Simulation summary

corundum (aluminum(III) oxide), oxygen vacancy defect complexed with nitrogen at the oxygen position, M_tot = 0 μ_B at q = +3, M_tot = 1 μ_B at q = +2, metastable state at q = +2 | HSE06 hybrid DFT (remark: it has rearranged away from the named sites; a lower electronic state was found; such values missed their lab check) | relaxation energy (charge +3, from the geometry of charge +2): 2.69 eV | relaxation energy (charge +2, from the geometry of charge +3): 4.58 eV
reaction Al(CH₃)₃F* + ZrF₃* → Al(CH₃)₂F* + Zr(CH₃)F₃* on D0₂₃-structured ZrAl₃(110) with Al termination | r2SCAN+rVV10//rev-vdW-DF2 (remark: the same calculation in rev-vdW-DF2 missed its lab check; the saddle is only one stage's, and another may be higher; DFT didn't follow the whole path) | activation barrier from the separately adsorbed reactants: 0.41 eV
surface step Rh(CH₂CHCH₂)(CO)₂* + O* → Rh(CH₂CHCH₂)(CO)* + CO₂* on an Rh(111) slab carrying 7.9 preadsorbed O atoms per nm², 1.01 nm² of surface per periodic cell | RPBE//rev-vdW-DF2 (remark: the layer rearranges into a higher form than its reference, and a lower one may exist; the search may have missed a lower arrangement of the layer; the clean surface's value is doubtful) | energy of the transition state less that on the clean surface, both relative to the gas: 2.37 eV
a-InZnO (In:Zn = 1:1), In atom (neighbours O at 2.10, 2.12, 2.18, 2.21, 2.24 and 2.27 Å; nearest metal Zn at 3.14 Å; 3.05 Å from the defect) at interstitial H (charge +1; as a hydroxyl; nearest metals In at 2.6 Å, In at 2.7 Å, In at 2.8 Å, Zn at 3.0 Å and In at 3.1 Å) | LAK on r2SCAN geometries (remark: such values missed their lab check, which had only other elements; a learned potential made the glass) | quadrupole coupling C_Q of ¹¹⁵In: 150 MHz | field-gradient asymmetry η: 0.49